Calculated properties

Task: estimate the transition-state theory on HSE06-D3(BJ)//r2SCAN+rVV10 result for the reaction Ru(tmm)(CO)3 → Ru(tmm)(CO)2* + CO (Ru(tmm)(CO)3 = tricarbonyl(trimethylenemethane)ruthenium) at a full inhibitor layer of acetylacetone (enol) (bound by Hacac + OH* → C5H7O2* + H2O; 3.6 per nm²), less one molecule per cell, on amorphous Al2O3 with 7.2×10¹⁴ OH/cm² (A = 1.11 nm², P = 10 Pa) (remark: not checked against measurements; an unconfirmed saddle; one patch of a glass that a learned potential made; the slab has a lower form; with estimated vibrations).
Answer: common logarithm of the forward reaction rate coefficient (per second, from the adsorbed state) at 250 °C -8.4

Q: What does transition-state theory on rev-vdW-DF2//r2SCAN+rVV10 give for the reaction [C5H9O2]* + MoO2Cl2 → Cl* + [C5H9O2]MoO2Cl at a full inhibitor layer of pivalic acid (bound by tBuCOOH + OH* → C5H9O2* + H2O; 2.8 per nm²) on amorphous SiO2 with 4.1×10¹⁴ OH/cm² (A = 1.45 nm², P = 10 Pa) (remark: not checked against measurements; one patch of a glass that a learned potential made; the slab has a lower form; with estimated vibrations)?
A: The common logarithm of the forward reaction rate coefficient (per second, from the adsorbed state) at 400 °C is 0.0.

Q: What does transition-state theory on optB88-vdW//r2SCAN+rVV10 give for the reaction [C5H7O2]* + Ru(EtCp)(NC4H4) → EtCp* + [C5H7O2]Ru(NC4H4) (Ru(EtCp)(NC4H4) = (ethylcyclopentadienyl)(pyrrolyl)ruthenium) at a full inhibitor layer of acetylacetone (enol) (bound by Hacac + NH2* → C5H7O2* + NH3; 3.4 per nm²), less one molecule per cell, on a-Si3N4 surface bearing 4.3 NH2 groups and 4.3 NH groups per nm² (A = 1.16 nm², P = 10 Pa) (remark: not checked against measurements; from a constrained structure, not a true saddle; its edge-sharing tetrahedra may be unusually reactive; one patch of a glass that a learned potential made; the slab has a lower form; with estimated vibrations)?
A: The common logarithm of the forward reaction rate coefficient (per second, from the adsorbed state) at 250 °C is -47.3.

Q: What does transition-state theory on rev-vdW-DF2//r2SCAN+rVV10 give for the reaction Hf(MeCp)2Me(OMe) → Hf(MeCp)2(OMe)* + Me* (Hf(MeCp)2Me(OMe) = methoxo(methyl)bis(methylcyclopentadienyl)hafnium) on amorphous HfO2 with 6.7×10¹⁴ OH/cm² (A = 1.19 nm², P = 10 Pa) (remark: this method missed its lab check on sticking probabilities; a lower path may exist; one patch of a glass that a learned potential made; other bonds change too; with estimated vibrations)?
A: The common logarithm of the forward reaction rate coefficient (per second, from the adsorbed state) at 250 °C is -5.1.

Task: estimate the transition-state theory on HSE06-D3(BJ)//r2SCAN+rVV10 result for the reaction O-H* + Mo(NtBu)2(NMe2)2 → O-Mo(NtBu)(NHtBu)(NMe2)2* (Mo(NtBu)2(NMe2)2 = bis(tert-butylimido)bis(dimethylamido)molybdenum) on OH-covered Cu2O(100) (5.6 bridging OH per nm²), a model for native Cu oxide (A = 1.43 nm², P = 10 Pa) (remark: r2SCAN+rVV10 missed its lab check on sticking probabilities; a higher saddle may lie on the way; an unconfirmed saddle; from a constrained structure, not a true saddle; with estimated vibrations).
Answer: common logarithm of the forward reaction rate coefficient (per second, from the adsorbed state) at 250 °C 3.1

Task: estimate the transition-state theory on rev-vdW-DF2//r2SCAN+rVV10 result for the reaction Mo(NtBu)2(NMe2)2 → Mo(NtBu)2(NMe2)* + NMe2* (Mo(NtBu)2(NMe2)2 = bis(tert-butylimido)bis(dimethylamido)molybdenum) at a full inhibitor layer of aniline (bound by aniline → C6H6N* + ½ H2; 2.6 per nm²), less one molecule per cell, on bare Mo(110) (1.54 nm² cell, gas at 10 Pa) (remark: not checked against measurements; an unconfirmed saddle; with estimated vibrations).
Answer: common logarithm of the forward reaction rate coefficient (per second, from the adsorbed state) at 250 °C 5.7

Task: estimate the transition-state theory on optB88-vdW//r2SCAN+rVV10 result for the reaction HfCp2Me2 → Hf(C5H5)2Me* + Me* (HfCp2Me2 = bis(cyclopentadienyl)dimethylhafnium) at a full inhibitor layer of acetic acid (bound by AcOH → C2H3O2* + ½ H2; 7.4 per nm²) on clean (110) facet of W (A = 1.48 nm², P = 10 Pa) (remark: not checked against measurements; from a constrained structure, not a true saddle; with estimated vibrations).
Answer: common logarithm of the forward reaction rate coefficient (per second, from the adsorbed state) at 250 °C -56.4

Task: estimate the transition-state theory on optB88-vdW//r2SCAN+rVV10 result for the reaction Ru(dmbd)(CO)3 → C9H9O3Ru* + H* (by C-H scission; Ru(dmbd)(CO)3 = tricarbonyl(2,3-dimethylbutadiene)ruthenium) at a full inhibitor layer of butanal (bound by butanal → C4H7O* + ½ H2; 3.8 per nm²) on clean (0001) facet of Ru (A = 1.57 nm², P = 10 Pa) (remark: not checked against measurements; an unconfirmed saddle; the inhibitors move aside, over an unknown barrier; with estimated vibrations).
Answer: common logarithm of the forward reaction rate coefficient (per second, from the adsorbed state) at 250 °C -2.8

Task: estimate the transition-state theory on optB88-vdW//r2SCAN+rVV10 result for the reaction Ru(EtCp)2 → Ru(EtCp)* + EtCp* (Ru(EtCp)2 = bis(ethylcyclopentadienyl)ruthenium) at a full inhibitor layer of pyridine (bound by pyridine → C5H4N* + ½ H2; 4.7 per nm²) on clean (111) facet of Cu (A = 1.48 nm², P = 10 Pa) (remark: not checked against measurements; a surface atom is drawn up, over an unknown barrier; from a constrained structure, not a true saddle; with estimated vibrations).
Answer: common logarithm of the forward reaction rate coefficient (per second, from the adsorbed state) at 250 °C -23.0